## Ru(acac)2(CO)2 adsorbed on Ru(0001), acac: acetylacetonate
rev-vdW-DF2 results
shortest Ru-Ru bond length at the adsorbate/surface interface: 2.90 Å
shortest O-Ru distance (adsorbate O, surface Ru): 2.08 Å
shortest C-Ru distance (adsorbate C, surface Ru): 1.91 Å
shortest H-Ru distance (adsorbate H, surface Ru): 1.86 Å
longest C-C bond length in the adsorbate: 1.51 Å
largest Ru-O bond length inside the adsorbate: 2.15 Å